Computed values

diamond cubic Si in Fd-3m, Sc at an interstitial site, charge +2, spin 1/2, about C3v symmetry, nucleus: Si with 4 Si at 2.33 to 2.35 Å, 4.82 Å from the atom with the most spin / r2SCAN on HSE06 geometries / spin density integrated over the atom's Voronoi cell 0.001 electrons